Computed values

Within Boltzmann equation in PET-OMat, on a structure that the potential relaxed and DFT didn't, with Nd's mass set to 244, NdNbO4 in I41/a (temperature: 300, grain: 20, mass of: Nd, mass: 244.0) is found to have a mean lattice thermal conductivity in grains of 20 nm at 300 K by the Boltzmann equation in a learned potential, with one element's mass changed of 2.17 W/(m K).
Cu2TiAl in Fm-3m was studied in revTPSS, where its formation energy equals -0.31 eV per atom.
Cd4TeS3 in R3m was studied in a fit to the RPA's screening (on r2SCAN's bands), where its inverse range of the screening equals 1.19 Å⁻¹.
The (21-32) facet of K3I2Br in P-3m1 was studied in r2SCAN meta-GGA, where its surface energy equals 0.18 J/m².
Within r2SCAN meta-GGA, Rh7B3 in P63mc is found to have a density of 10.78 g/cm³, an energy above competing phases of 19 meV/atom, a cohesive energy of 5.93 eV/atom and a states at Fermi level of 0.96 per eV per atom. Experimentally, Rh7B3 (P63mc) has a density of 10.823 g/cm³ (X-ray).
Within r2SCAN+rVV10, Hf3NaS6 in C2/m is found to have a volume of 22.7 Å³ per atom.
Within r2SCAN, with HSE06's ε∞, VCa3O6 in Cmc2_1 is found to have a static dielectric constant of 11.6.
AlHg2CuS4 in I-4 (temperature: 300) was studied in DFT (PBEsol), where its lattice thermal conductivity in its best direction at 300 K by the Boltzmann equation in PBEsol equals 1.24 W/(m K), its mean lattice thermal conductivity with one isotope of each element at 300 K by the Boltzmann equation in PBEsol equals 1.22 W/(m K), its share of the heat-carrying phonons' scattering that is by four-phonon collisions at 300 K by the Boltzmann equation in PBEsol equals 34.5 %, its free path beyond which half of the heat is carried at 300 K by the Boltzmann equation in PBEsol equals 57.4 nm, its lattice thermal conductivity along a at 300 K by the Boltzmann equation in PBEsol equals 1.24 W/(m K) and its lattice thermal conductivity along b at 300 K by the Boltzmann equation in PBEsol equals 1.24 W/(m K).
Within HSE06 hybrid DFT, forsterite (Mg2SiO4) in Pnma is found to have a magnetic moment of 0.00 μB per atom.
Within r2SCAN meta-GGA, Ca3LaIn4 in R-3m is found to have a phonon-limited resistivity at 300 K along the best direction in r2SCAN, with any correction for spin-orbit coupling of 34.17 μΩ cm.
Within HSE06 hybrid DFT, quartz-type BAsO4 in P3121 is found to have a calculated band gap of 6.57 eV.
Within r2SCAN+rVV10, Bi2Se2S in Pnma is found to have a magnetic moment of 0.00 μB per atom.
Sc2ZnN in P63/mmc was studied in r2SCAN meta-GGA, where its density equals 4.44 g/cm³, its energy above competing phases equals 164 meV/atom and its states at Fermi level equals 0.60 per eV per atom.
Within r2SCAN+rVV10, InLa4Sb2 in I-42d is found to have a bulk modulus of 53 GPa.
HgAg2GeS4 in Pc was studied in r2SCAN meta-GGA, where its electron-phonon coupling λ with 0.05 holes per atom in r2SCAN equals 0.318, its logarithmic mean energy of the phonons that couple with 0.05 holes per atom in r2SCAN equals 7.9 meV, its superconducting temperature by anisotropic theory with 0.05 holes per atom in r2SCAN equals 0.0 K and its superconducting temperature with 0.05 holes per atom in r2SCAN equals 0.0 K.
Bi3SrBa4O12 in Im-3m was studied in r2SCAN meta-GGA, where its bulk modulus equals 111 GPa.